Calculated properties

amorphous Si3N4 with 4.3 NH2 and 4.3 NH per nm², reaction W(CO)6 → WC6O6* (in which the surface's Si-N bond parts), 1.16 nm² cell / r2SCAN+rVV10 (remark: this method missed its lab check on barriers; its edge-sharing tetrahedra may be unusually reactive; one patch of a glass that a learned potential made; the slab has a lower form) / E_TS − E_IS, with the adsorbed state as initial state (IS) 1.21 eV / transition-state energy referenced to the reactants at infinite separation 0.63 eV
Si(111), with one H on each top Si atom, etch step (*Si)SiH3 + HCl(g) → *SiH + SiH3Cl(g) (HCl breaking the last Si-Si back bond), 1.15 nm² cell / ωB97M-V//r2SCAN+rVV10 with a CCSD(T) cluster correction (remark: r2SCAN+rVV10 missed its lab check on barriers) / forward activation barrier starting from the adsorbed reactant 1.64 eV / energy of the TS referenced to the separated reactants 1.49 eV / E_TS − E_products(ads) 2.27 eV / maximum energy climb along the path through desorption, from any state to a later one 1.64 eV
α-cristobalite SiO2(101) with 4.9 single silanols per nm², etch step (*O)3SiCl + HF(g) + H2O(g) → (*O)3SiF + HCl(g) + H2O(g) (HF replacing Cl, with H2O as the proton's relay), 1.63 nm² cell / r2SCAN+rVV10 (remark: this method missed its lab check on barriers) / E(TS) − E(adsorbed reactants) 0.99 eV / ΔE‡ measured from the separated reactants -0.32 eV / overall activation barrier including desorption (largest uphill energy difference from any state to a later one) 1.14 eV
monoclinic HfO2(-111) ALD starting surface with 2.3 terminal hydroxyls and 2.3 bridging hydroxyls (OH) per nm², reaction O-H* + O-ZnEt* → (O)2Zn* + C2H6 (later ligand exchange; following O-H* + ZnEt2 → O-ZnEt* + C2H6; the grafted Zn is bonded to one O and one OH of the surface), surface supercell of 1.31 nm² / rev-vdW-DF2//r2SCAN+rVV10 (remark: r2SCAN+rVV10 missed its lab check on barriers) / E_a 1.73 eV / barrier for the back reaction of the adsorbed products 0.90 eV
hydrogen-covered silicon (001) 2×1 surface, reaction SiH4(g) + H* → SiH3* + H2(g) (exchange with a surface group; the two bonds swap partners) at a surface Ge atom next to Si, surface supercell of 2.36 nm² / HSE06-D3(BJ)//r2SCAN+rVV10 (remark: not checked against measurements) / surface reaction barrier from the adsorbed reactant, E_act 2.35 eV / apparent barrier referenced to separated reactants 2.05 eV / barrier for the back reaction of the adsorbed products 2.49 eV / overall barrier height, largest energy difference between any state and a later, higher one, counting desorption 2.35 eV
Mo(110) (clean surface), reaction Ru(C6H6)(chd) → Ru(C6H6)* + chd* (Ru(C6H6)(chd) = (benzene)(1,3-cyclohexadiene)ruthenium), supercell area of 1.12 nm² / optB88-vdW//r2SCAN+rVV10 (remark: r2SCAN+rVV10 missed its lab check on barriers; crowded by its periodic images; from a constrained structure, not a true saddle; the adsorbed molecule has a nearly broken bond) / E_TS − E_IS, with the adsorbed state as initial state (IS) 1.08 eV